According to optB88-vdW//rev-vdW-DF2, the reaction Rh(C2H4)2(Cp)* → Rh(C2H4)(Cp)* + C2H4* on Rh(111) precovered with 7.6 CO per nm² (1.57 nm² cell) (remark: the same calculation in rev-vdW-DF2 missed its lab check on clean surfaces' barriers; any barrier to entering the layer is left out) has an apparent activation barrier, referenced to the gas-phase reactant of 0.01 eV. At the r²SCAN level, Ti on Hf's site next to interstitial H in HfO2 (Pca21) (charge 0, C1 symmetry, local vibrational mode: the highest of 3, mainly a stretch of O-H) shows a fraction of the mode's kinetic energy localized on the defect's H atom of 0.94 and a mode kinetic energy fraction on O at 0.97 Å from the defect's H of 0.06. According to PBE0-D3(BJ)//ωB97X-D3(BJ), the gas-phase dissociative ionization e⁻ + In(OH)(Me-amd)2 → In(Me-amd)2 + OH⁺ + 2 e⁻ (Me-amd: N,N'-dimethylacetamidinato) (remark: not checked against measurements) has a thermochemical reaction threshold ΔE(0 K) of 16.74 eV. According to r2SCAN on r2SCAN+rVV10 geometries, a surface Mo atom (bonded to O and 10 Mo, and to C of the adsorbate; 1.1 Å below the adsorbate-free surface's top heavy atom; one of 2 alike) beside the adsorbed product of the step InMe3 → InMe2* + Me* on Mo(110) slab with a p(2×1) array of O adatoms in threefold-coordinated hollows (½ monolayer) (coverage 0.89 per nm²) (remark: the product may have lower forms) has a ground-state partial charge on Mo from Bader analysis of 0.45 e and a net Bader charge of the core-ionized molybdenum atom, core-hole charge included of 0.01 e. According to HISS, a Zr atom occupying a Si lattice site adjacent to a S atom occupying an O lattice site (Zr_Si–S_O) in α-quartz silica (No. 154) (net spin 1 μB at charge +3 and 0 μB at charge +2, in a metastable form at charge +2) (remark: it has rearranged away from the named sites; an unsure charge correction; this method missed its lab check) has a transition level ε(3+/2+) measured from the VBM of 1.75 eV and a transition level ε(3+/2+) measured down from the CBM of 7.22 eV. At the r²SCAN level, Li on Zn's site next to interstitial Li in wurtzite ZnO (P63mc) (charge 0, Cs symmetry, local vibrational mode: the 8th highest of 8, in a phonon gap) (remark: the structure may be metastable in r2SCAN) shows a squared amplitude of the normalized mass-weighted eigenvector on a Zn atom 2.66 Å from the defect Li of 0.03 and a squared amplitude of the normalized mass-weighted eigenvector on a Zn atom 2.48 Å from the defect Li of 0.03. At the HSE06 on r2SCAN geometries level, a Ga atom (bonded to 4 O at 1.85 to 1.90 Å) in amorphous Ga2O3 (defect-free, quenched sample 8) (remark: such values missed their lab check; a learned potential made the glass) shows a ⁷¹Ga QCC (C_Q) of -11.0 MHz. According to DD-PBE0 on HSE06 geometries, a Ti atom occupying a Zr lattice site adjacent to a N atom occupying an O lattice site (Ti_Zr–N_O) in monoclinic zirconia (charge +2, spin 1/2, on the O site with 3 Zr at a mean 2.09 Å, about C1 symmetry, nucleus: Zr with 7 O at 2.02 to 2.29 Å, 3.07 Å from the atom with the most spin) (remark: not checked against measurements; the sign means little, as η is near 1) has a ⁹¹Zr nuclear quadrupole coupling constant (NQCC) of 28.3 MHz. At the r²SCAN level, H diffusion along the Σ13 (31-40)[0001] symmetric tilt grain boundary in hcp Ru (remark: this method missed its lab check) shows a solute segregation energy from the preferred site in bulk ruthenium (negative for binding) of -0.22 eV. According to HSE06 on r2SCAN geometries, an O atom (bonded to 4 Zn; 3.23 Å from the defect) at an O vacancy (charge +2; the missing O was bonded to 2 In and 2 Zn; nearest metals Zn at 2.1 Å, In at 2.2 Å, In at 2.6 Å, Zn at 2.8 Å and Zn at 3.1 Å) in non-crystalline In–Ga–Zn oxide with [In]:[Ga]:[Zn] = 5:1:6 (remark: such values missed their lab check; a learned potential made the glass; the sign means little, as η is near 1) has a C_Q (e²qQ/h) of ¹⁷O of -3.40 MHz. According to LAK with a full core hole on r2SCAN geometries, an O atom (neighbours Ga at 1.85 Å (which has 4 O), Ga at 1.86 Å (4 O), In at 2.14 Å (5 O)) in InGaZnO4 (amorphous, low density, 5.24 g/cm³) (defect-free, quenched sample 7, 1 eV broadening, energy scale calibrated to ZnO's measured peak) (remark: such values missed their lab check; a learned potential made the glass) has an onset energy of the oxygen K-edge NEXAFS spectrum at the 0.25 Mb level of 532.21 eV, an intensity-weighted mean energy of the O K-edge absorption (528–548 eV) of 538.60 eV, a photon energy of the 1st of 3 absorption maxima at the oxygen K edge of 536.1 eV, a position of the 2nd of 3 oxygen K-edge absorption peaks of 538.8 eV and an O K-edge XANES peak position (peak 3 of 3) of 541.0 eV. According to optB88-vdW//rev-vdW-DF2, the reaction AlH3(N(CH3)3)* → AlH3* + N(CH3)3* on Al/Sc-terminated Al3Sc(111) precovered with 2.5 (MeCp) per nm² (2.03 nm² cell) (remark: the same calculation in rev-vdW-DF2 missed its lab check on clean surfaces' barriers; the surface itself rearranges; the layer rearranges into a higher form than its reference, and a lower one may exist; may include a further rebuilding of the surface; it binds differently on the clean surface; the clean surface's cell may differ in width) has a TS energy shift, covered minus clean surface, gas-referenced of 0.44 eV. At the PBE0-D3(BJ) on r2SCAN+rVV10 geometries level, the reaction Y-O + H2 → Y-H + H-O of one molecule with one Y-O bond in amorphous Y2O3 (at one 2.29 Å bond picked as typical, with the attacked Y bonded to 6 O, and the leaving O to 4 Y at angles of 99°, 114° and 120° to the bond) (remark: a learned potential made the glass; the molecule splits at another bond first; the attacked bond doesn't fully break) shows a computed Γ-point band gap of the product supercell of 5.56 eV. According to ωB97M-V/SMD//B3LYP-D4, the aqueous oxidation of the Si-Si bond of SiF3-SiH2PH2 (a cluster model of phosphorus-doped silicon) by HO2⁻ (3 further explicit waters, etchant at 1 mol/L, multistep oxidation) (remark: this method missed its lab check; no saddle was found, so a constrained structure stands in for it) has an electronic energy of the first transition state (Si-O bond formation) relative to the separated reactants of -27.8 kJ/mol. According to r2SCAN+rVV10, polar orthorhombic HfO2 (space group Pca2_1) with 6.25% of the cations replaced by Mg and 12.5% by Ta (stress-free, one quasi-random Hf26Ta4Mg2O64 cell, uniform polarization reversal with oxygen crossing the cation planes, through Pbcm) (remark: not checked against measurements) has a ferroelectric switching barrier of 168.1 meV per formula unit, an energy of the polarization-reversed state with respect to the starting state, for a fixed dopant arrangement of 4.1 meV per formula unit and a half of the polarisation reversal 2P_s along the c-axis of 70.0 μC/cm². At the RPBE//rev-vdW-DF2 level, I adsorbed on the Si-terminated (112) surface of tetragonal WSi2 with 14.5 preadsorbed O atoms per nm² (1.24 nm² cell) (remark: the same calculation in rev-vdW-DF2 missed its lab check on clean surfaces; the surface itself rearranges; the layer rearranges into a lower form than its reference; may include a further rebuilding of the surface) shows an E_ads (negative if bound) of -1.19 eV and a ΔE_ads relative to the clean surface (positive = weaker adsorption) of 1.16 eV.